Computed values

We ran DFT-r2SCAN on monoclinic HfO₂, space group P21/c, with Si substituted on 6.25% of the cation sublattice (epitaxially strained to the (001) plane of the polar phase at -2% biaxial strain, in its own lowest-energy orientation, single Hf₃₀Si₂O₆₄ SQS) (remark: not checked against measurements) and found that its energy difference from the polar Pca2_1 film, E − E_film(Pca2_1) is -43.4 meV per formula unit.

We ran PBEsol ΔSCF on r²SCAN+rVV10 geometries on a Cl atom (bonded to Si; Cl-Si 2.09 Å; one of 2 alike) of intact adsorbed SiCl4 on bare a-InGaZnO₄ (adsorbed at an areal density of 0.86/nm²) (remark: not checked against measurements; one small patch, and a learned potential made the glass; at best metastable, as a reacted form is lower) and found that its ΔBE(Cl 2p3/2) vs. Cl bonded to Si in SiCl₄(g) is -1.65 eV.